Calculated properties

At the r²SCAN level, La1 O2 Sb1 Y1 (No. 107) shows an a-axis length of 3.941 angstrom and a c-axis lattice parameter of 13.71 angstrom. At the BEEF-vdW level, Mo substituting for Pt in Ti3Pt (Pm-3n) (1 in 8) shows a density of states N(E) averaged over approximately E<sub>F</sub> ± 0.4 eV of 1.326 states/eV per atom. According to r²SCAN, intermetallic MgScGa (10-10) (No. 189) (18.1 Å film) has a density of states N(E) averaged over approximately E<sub>F</sub> ± 0.2 eV of 0.491 states/eV per atom. At the r2SCAN+D3(BJ) level, Mo1 S3 Se7 Ta4 (No. 160) shows a density of states N(E) averaged over approximately E<sub>F</sub> ± 0.4 eV of 0.522 states/eV per atom.